| Crystal | Symmetry | System | Theory | Result |
|---|---|---|---|---|
| Sn<sub>3</sub>Br<sub>4</sub>I<sub>2</sub> | #164 | biaxial ε<sub>∥</sub> = -1%, (0001) plane | ωB97X | calculated lowest direct band-gap energy E<sub>dir</sub> 6.468 eV |
| Nb3CrN3 | Immm | - | LDA | calculated band gap E<sub>g</sub> 0.0 eV |
| Sr<sub>2</sub>HfVO<sub>6</sub> | #2 | - | PBE+U | atomic volume 13 Å3/atom |
| Ca<sub>8</sub>Pd<sub>6</sub>CuAg | #42 | - | r2SCAN | atomic volume 24 Å3/atom |